Q: What does PBEsol give for wz-ZnO with a cation-site Mg concentration of 16.7% ((0001) film at +3% biaxial strain, one quasi-random Zn40Mg8O48 cell) (remark: not checked against measurements)?
A: The static permittivity perpendicular to c (at fixed strain) is 9.47 and the static permittivity along c (at fixed strain) is 10.87.

Q: What does HSE06 give for wurtzite AlN with Y on 8.33% of the cation sites, with the dopants filling adjacent basal planes in turn (stress-free, Al44Y4N48 cell)?
A: The static permittivity perpendicular to c (at fixed strain) is 8.48 and the static permittivity along c (at fixed strain) is 9.75.

Task: estimate the PBEsol result for wurtzite Al0.67Sc0.33N with Ga on 16.7% of the cation sites ((0001) film at 0% biaxial strain, one quasi-random Al24Sc16Ga8N48 cell) (remark: not checked against measurements).
Answer: static permittivity perpendicular to c (at fixed strain) 10.30 and static permittivity along c (at fixed strain) 13.91

Q: What does r²SCAN give for Hf-substituted wurtzite AlN (cation-site fraction 6.25%) with compensating cation vacancies (cation-site fraction 2.08%) ((0001) film at +3% biaxial strain, one quasi-random Al44Hf3N48 cell) (remark: not checked against measurements)?
A: The static permittivity perpendicular to c (at fixed strain) is 8.79 and the static permittivity along c (at fixed strain) is 10.96.

Q: What does LDA give for wz-GaN with a cation-site Sc concentration of 16.7% ((0001) film at 0% biaxial strain, one quasi-random Ga40Sc8N48 cell) (remark: not checked against measurements)?
A: The static permittivity perpendicular to c (at fixed strain) is 10.35 and the static permittivity along c (at fixed strain) is 11.94.

Task: estimate the PBEsol result for wurtzite GaN with Hf on 12.5% of the cation sites and compensating vacancies on 4.17% of the cation sites (stress-free, one quasi-random Ga40Hf6N48 cell) (remark: not checked against measurements).
Answer: static permittivity perpendicular to c (at fixed strain) 10.66 and static permittivity along c (at fixed strain) 16.29

Task: estimate the PBEsol result for wz-GaN with a cation-site Er concentration of 25% (stress-free, one quasi-random Ga36Er12N48 cell) (remark: not checked against measurements).
Answer: static permittivity perpendicular to c (at fixed strain) 11.26 and static permittivity along c (at fixed strain) 13.68

Q: What does r2SCAN+rVV10 give for AlN (wurtzite), Li content 2.08% and Hf content 4.17% of cation sites (stress-free, one quasi-random Al45Hf2LiN48 cell)?
A: The static permittivity perpendicular to c (at fixed strain) is 8.06 and the static permittivity along c (at fixed strain) is 9.84.

Task: estimate the PBEsol result for La-substituted wurtzite AlN (16.7% of all cation sites) with neighboring c-plane cation layers filled one by one (stress-free, Al40La8N48 cell).
Answer: static permittivity perpendicular to c (at fixed strain) 12.91 and static permittivity along c (at fixed strain) 13.36

Task: estimate the r2SCAN+rVV10 result for wz-ZnO with a cation-site Ca concentration of 25% (stress-free, one quasi-random Zn36Ca12O48 cell) (remark: not checked against measurements).
Answer: static permittivity perpendicular to c (at fixed strain) 8.33 and static permittivity along c (at fixed strain) 10.34

Q: What does PBEsol give for AlN (wurtzite), Ca content 8.33% and Ti content 8.33% of cation sites ((0001) film at -2% biaxial strain, one quasi-random Al40Ca4Ti4N48 cell) (remark: not checked against measurements)?
A: The static permittivity perpendicular to c (at fixed strain) is 9.34 and the static permittivity along c (at fixed strain) is 11.72.

Task: estimate the HSE06 result for AlN (wurtzite), In content 4.17% and Gd content 4.17% of cation sites (stress-free, one quasi-random Al44In2Gd2N48 cell).
Answer: static permittivity perpendicular to c (at fixed strain) 8.25 and static permittivity along c (at fixed strain) 9.80

Task: estimate the r2SCAN+rVV10 result for wz-BeO with a cation-site Zn concentration of 33.3% (stress-free, one quasi-random Be32Zn16O48 cell) (remark: not checked against measurements).
Answer: static permittivity perpendicular to c (at fixed strain) 8.04, static permittivity along c (at fixed strain) 8.86, optical permittivity perpendicular to c 3.34 and optical permittivity along c 3.42

Q: What does PBEsol give for GaN (wurtzite), Li content 12.5% and Si content 25% of cation sites (stress-free, one quasi-random Ga30Si12Li6N48 cell) (remark: not checked against measurements)?
A: The static permittivity perpendicular to c (at fixed strain) is 10.12 and the static permittivity along c (at fixed strain) is 11.19.

Task: estimate the r²SCAN result for Al0.67Sc0.33N (wurtzite), Ca content 4.17% and Ti content 4.17% of cation sites (stress-free, one quasi-random Al28Sc16Ti2Ca2N48 cell).
Answer: static permittivity perpendicular to c (at fixed strain) 9.99 and static permittivity along c (at fixed strain) 13.68

Q: What does r²SCAN give for GaN (wurtzite), Sr content 4.17% and Hf content 4.17% of cation sites (stress-free, one quasi-random Ga44Sr2Hf2N48 cell) (remark: not checked against measurements)?
A: The static permittivity perpendicular to c (at fixed strain) is 10.12 and the static permittivity along c (at fixed strain) is 11.60.